Calculated properties

compound & space group & case & method & result \\
\hline
hexagonal Mg$_{2}$CoAl$_{3}$ & P6$_{3}$/mmc, #194 & - & optB86b-vdW & average volume per atom 16.1 Å³ per atom \\
cubic Mg$_{3}$GeO & Pm$\bar{3}$m, #221 & - & HSE06 hybrid DFT & calculated band gap 0.00 eV \\
trigonal CaMn$_{2}$O$_{8}$ & P$\bar{3}$m1, #164 & - & vdW-DF2 & calculated band gap 1.45 eV \\
orthorhombic YRhC$_{2}$ & Amm2, #38 & -2% uniaxial strain along [010] & OFR2 & electronic density of states near the Fermi level (within about 0.2 eV) 0.199 states/eV per atom; ΔE vs. the undeformed cell 3.645 meV atom⁻¹; uniaxial stress σ (positive in tension) -4.298 GPa \\